DFT results

With DFT-PBE, we obtain for a (110) slab of TiVC2 in P4/mmm (t_film = 4.2 Å) (remark: doubtful: it includes the strain energy of another functional's geometry) a γ_surf of 1.52 J/m².

With DFT-PBE, we obtain for the (100) surface of Na2Au in I4/mcm (14.8 Å film) a γ_surf of 0.35 J/m².